formula, symmetry, theory, result
Tl2SeI2Br4, I4/m, r2SCAN + SOC, energy separation of the spin-split valence bands 0.00 meV; valence-band spin-splitting coefficient α 0.00 eV Å; magnitude of the conduction-band spin splitting 0.00 meV; linear spin-splitting coefficient of the conduction band 0.00 eV Å
Sc8Ge3PS4, R-3m, r²SCAN, mean Bader charge on scandium atoms 1.65 e; mean Bader charge on germanium atoms -1.81 e; mean Bader charge on phosphorus atoms -1.82 e; mean Bader charge on sulfur atoms -1.49 e